Computed values

- Bi2MnF12 (P1): r²SCAN+U E_f -2.27 eV atom⁻¹